First-principles data

formula & space group & system & theory & remark & result \\
\hline
bare Ru(0001) & - & C atom (in C9H15Pt; bonded to H, 2 C and Pt, and to Ru of the surface; C-C 1.46 to 1.48 Å, C-Pt 2.42 Å, C-surface Ru 2.24 Å; one of 2 alike) of the adsorbed product of the step Pt(MeCp)Me3 → C9H15Pt* + H* (Pt(MeCp)Me3 dissociates at a C-H bond of the ring's methyl), coverage 0.99 per nm² & r²SCAN ΔSCF on r²SCAN+rVV10 geometries & not checked against measurements; the product may have lower forms & core-level C 1s binding-energy shift (relative to C bonded to H, 2 C and Pt in gaseous Pt(MeCp)Me3, 1.43, 1.43 and 2.33 Å from its heavy neighbours, after adding the adsorbate-free surface's work function) -0.28 eV; initial-state part of the C 1s shift (relative to C bonded to H, 2 C and Pt in gaseous Pt(MeCp)Me3, 1.43, 1.43 and 2.33 Å from its heavy neighbours, after adding the adsorbate-free surface's work function) 1.95 eV; final-state (screening) part of the C 1s shift (relative to C bonded to H, 2 C and Pt in gaseous Pt(MeCp)Me3, 1.43, 1.43 and 2.33 Å from its heavy neighbours, after adding the adsorbate-free surface's work function) -2.23 eV \\
SiF$_{4}$ on amorphous InGaZnO$_{4}$ with 6.9 OH/nm² & - & molecularly adsorbed at 0.86 per nm² & rev-vdW-DF2//r²SCAN+rVV10 & not checked against measurements; one small patch, and a learned potential made the glass; the surface is metastable, as it has a lower form; a bond of the surface opens & E$_{ad}$ (negative values indicate attraction to the surface) -1.04 eV \\
gas-phase dissociation SiMe2(OiPr) → SiMe2 + OiPr & - & - & ωB97M-V//ωB97X-D3(BJ) & not checked against measurements & bond dissociation energy (BDE) at 0 K 3.68 eV \\
low quartz (silica) & - & zirconium–fluorine defect pair (Zr$_\text{Si}$–F$_\text{i}$), in the q = -1 charge state & r2SCAN & such values missed their lab check & initial-state chemical shift of the oxygen 1s binding energy for one atom 3.7 Å from the centre of the defect, referenced to the perfect lattice -0.82 eV; initial-state ΔE$_{B}$(Si 2p), defective minus perfect crystal, for a single atom 4.2 Å from the defect centre (lower signed value of 2 site types there) -1.24 eV; Si 2p BE shift vs. defect-free bulk in the initial-state approximation (single atom 4.2 Å from the defect centre, higher-valued of 2 environments at this distance) -0.66 eV \\
F at the Σ5 (210)[001] symmetric tilt grain boundary in fcc Rh & - & interstitial, 6.19 solute atoms per nm² & LAK + Landauer transport & the same calculation in r2SCAN missed its lab check on pure metals' clean boundaries; the solute changed the boundary's structure & Δγ$_{GB}$ (specific resistance change from the clean GB) 0.213 fΩ m²; ASR (area-specific resistance) 0.515 fΩ m²; 1 − T̄ (T̄ = mean electron transmission probability) 55.0 %; areal Landauer conductance 1.068 ×10¹⁵ S/m² \\
ZrO$_{2}$ (zirconium dioxide) & P4$_{2}$/nmc & palladium interstitial defect (Pd$_\text{i}$) & G₀W₀@r²SCAN + r²SCAN relaxation energies & a lower state may be missing; less sure for a partly filled d or f shell; an unsure finite-size correction; the host's gap may be too narrow; not converged with the cell's size; not checked against measurements & (+4/+2) CTL above the VBM 2.02 eV \\
SiC (polytype 3C, space group F-43m, dopant Sb, C-site dopant occupancy 3.7%, concentration 1.8×10²¹ cm⁻³) & - & periodically repeated neutral dopants, lattice constants fixed at the undoped r2SCAN values & r2SCAN & not checked against measurements & shift of the Fermi level relative to the conduction band edge due to spin-orbit coupling (rigid-band undoped host, same electron count) 0.000 eV \\
Ru_Hf point defect in suspended monolayer 1T-HfS$_{2}$ & - & - & HSE06 & a charge is only barely stable; such values missed their lab check & (+1/0) CTL above the VBM 0.07 eV; (+1/0) CTL below the CBM 2.12 eV; defect level ε(+1/0) with respect to the vacuum level -6.99 eV \\
diamond cubic Si & Fd-3m & In on Si's site next to Sn on Si's site, charge 0, spin 1/2, about C3v symmetry, nucleus: Si with 4 Si at 2.34 to 2.36 Å, 7.87 Å from the atom with the most spin, mean of 3 alike & PBEsol on HSE06 geometries & the isotropic part lacks core polarization & ²⁹Si isotropic hyperfine coupling constant -4.72 MHz; anisotropic ²⁹Si hyperfine constant b (A∥ = a + 2b) -1.78 MHz \\
oxidative attack of H$_{2}$O$_{2}$ on the Ga–As bond of the GaCl$_{2}$(H$_{2}$O)–AsH$_{2}$ cluster model of GaAs in water & - & 3 additional explicit water molecules, 1 M etchant, stepwise oxidation & B3LYP-D4/C-PCM & this method missed its lab check; B3LYP-D4 and ωB97M-V disagree, so the saddle may be misplaced; the metal has fewer neighbors than in many solids, so may react far more easily than its film; the metal may hold too few waters; ωB97M-V's barriers on metals are below measured ones & Gibbs free energy increase at 25 °C between the two points that define the ωB97M-V barrier 65.3 kJ/mol \\
lone Pt ad-atom directly on AlN(10$\bar{1}$0), with no layer in between & - & - & rev-vdW-DF2 & the same calculation in r2SCAN+rVV10 missed its lab check on metal adatoms & adsorption energy relative to the free atom (negative = bound) -4.211 eV \\
e + O$_{3}$ → O + O$_{2}$+ + 2e (dissociative ionization, gas phase) & - & parent molecule: ozone & CCSD(T)//ωB97X-D3(BJ) & - & thermodynamic threshold (T = 0 K) 12.73 eV \\
ScAl7N8 & Cm & Hf on Al's site, an ordered alloy, on the 2a site with 4 N neighbours at a mean 1.91 Å & HSE06 & spin-orbit coupling matters here, and is left out; less sure for a partly filled d or f shell; a lower state may be missing; the host's gap may be too narrow; this method missed its lab check & (+1/0) CTL above the VBM 4.71 eV; (+1/0) CTL below the CBM 0.67 eV; (0/-1) CTL above the VBM 4.98 eV; (0/-1) CTL below the CBM 0.40 eV \\
Cu (copper) & Fm$\bar{3}$m & cleavage along a (111) plane doped with Y at Cu sites, 4.52 Y atoms/nm² (1 per 4 primitive surface cells), charge-neutral supercell, cleaved between atomic layers 2.06 Å apart & r2SCAN & - & cohesive stress at a rigid separation of 2.2 Å 3.79 GPa \\
amorphous In-Ga-Zn oxide (In:Ga:Zn = 10:1:1) & - & O atom (bonded to 4 In; 3.13 Å from the defect) at an O vacancy holding one H (charge -1; as H on metal; the missing O was bonded to 4 In; nearest metals In at 2.2 Å, In at 2.2 Å, In at 2.2 Å, In at 2.3 Å and In at 3.6 Å) & r2SCAN & not checked against measurements; a learned potential made the glass; it may ionize in a larger cell; metals trap two of the electrons, and in HSE06 such forms are almost never as stable as charge +1; without the cell's charged background, about 0.2 eV higher per unit of positive charge; with the core hole its sign may differ & initial-state O 1s core-level shift (CLS) from the mean O binding energy in the defect-free film 0.07 eV; O 1s binding energy shift in the initial-state approximation, relative to the same atom without the defect -0.12 eV \\
gas-phase reaction C6H5NH2 + Si(NH2)4 → NH3 + Si(NH2)3(NHC6H5) & - & second reactant: a molecular model of an amino group; surface modeled: silicon nitride & transition-state theory with Eckart tunneling on r²SCAN-D4//ωB97X-D3(BJ) & not checked against measurements & log10 of the high-pressure-limit rate constant (cm³ molecule⁻¹ s⁻¹) at 100 °C -29.3; log10 of the high-pressure-limit rate constant (cm³ molecule⁻¹ s⁻¹) at 200 °C -26.5; log10 of the high-pressure-limit rate constant (cm³ molecule⁻¹ s⁻¹) at 300 °C -24.5; log10 of the high-pressure-limit rate constant (cm³ molecule⁻¹ s⁻¹) at 400 °C -23.2 \\